Simulation summary

According to DFT-r2SCAN, fluorite-type Al$_2$Cu has a r2SCAN electron-phonon resistivity at room temperature in the lowest-resistivity direction of 4.02 μΩ cm, a resistivity anisotropy ρ$_{max}$/ρ$_{min}$ (r2SCAN) of 1, a ρ$_{ph}$(77 K) from Ziman's formula with r2SCAN of 0.36 μΩ cm, a phonon-limited (1/ρ)(dρ/dT) at room temperature from r2SCAN of 0.405 % per K, a Drude relaxation time at room temperature (r2SCAN) of 18.2 fs and an unscreened plasma frequency ω$_p$ from the r²SCAN functional of 8.17 eV. According to r2SCAN, from the optical spectrum, KNb$_3$S$_6$ (space group P-3m1, No. 164) (wavelength: 555, thickness: 200) has a Drude plasma energy ħω_p of 2.18 eV. According to rev-vdW-DF2, NPtSr (space group P4/mmm, No. 123) has a formation enthalpy of -0.78 eV atom⁻¹. According to DFT-HSE06, 2H-LiNbS$_2$ has a calculated smallest direct gap of 2.02 eV, a theoretical density of 4.37 g cm⁻³ and an E$_{hull}$ (compound itself excluded from the hull) of -82 meV per atom. At the DFT-r2SCAN level, Ag$_3$O (space group P-3m1, No. 164) (remark: the magnetic order is undecided) shows a magnetic moment per atom of 0.08 μ_B/atom. At the DFT-PBEsol level, Nb3Re (space group P4/mmm) shows a phonon contribution to the resistivity at room temperature along the best-conducting axis of 5.14 μΩ cm, a maximum-to-minimum directional resistivity ratio of 1.16, a phonon-limited electrical resistivity at 77 K from the Ziman formula of 0.66 μΩ cm, a phonon-limited temperature coefficient of resistivity α (300 K) of 0.38 % per K, a Drude relaxation time at room temperature of 16.0 fs and a plasma frequency (PBEsol) of 7.52 eV. At the a learned potential level, Ga$_8$Ir$_4$LaRu$_4$ (space group I4/mmm, No. 139) (pair: Ir Ru) shows a lowest antisite-pair formation energy from a machine-learning interatomic potential of -0.28 eV and a relative energy of the lowest alternative ordering in a small cell (MLIP) of -20 meV per atom. At the DFT-r2SCAN level, O$_4$RbTlW (space group C2/m, No. 12) (remark: without LO-TO splitting) shows a maximum zone-center phonon frequency (no LO-TO splitting) of 937 cm-1. According to r2SCAN+rVV10, Br$_3$Mn (space group P3$_1$, No. 144) has a theoretical density of 4.59 g cm⁻³, an E$_{hull}$ (compound itself excluded from the hull) of 52 meV per atom and a cohesive energy per atom of 2.87 eV atom⁻¹. According to optB86b-vdW, BeF$_4$Hg$_3$ (space group I-4, No. 82) has a magnetic moment per atom of 0.00 μ_B/atom. According to DFT-PBE, Ca3TlN (space group Pm-3m) has a mean atomic volume of 24.2 Å³ per atom. At the linear response in PBEsol level, Ag$_3$Al$_2$La (space group P6/mmm, No. 191) shows an EPC constant λ of 0.63.